[r²SCAN shifted to the HSE06 gap] NaGdMo₂O₈ (#82): refractive index in the long-wavelength limit = 2.10, high-frequency dielectric constant = 4.40, real part of the complex refractive index at 589 nm = 2.15, Δn(λ → ∞) = 0.065, birefringence at a wavelength of 589 nm = 0.070, Abbe number Vd = 27
[r²SCAN shifted to the HSE06 gap] BaSn(BO3)2 (R-3): refractive index in the long-wavelength limit = 1.71, high-frequency dielectric constant = 2.93, real part of the complex refractive index at 589 nm = 1.73, Δn(λ → ∞) = 0.058, birefringence at a wavelength of 589 nm = 0.062, Abbe number Vd = 60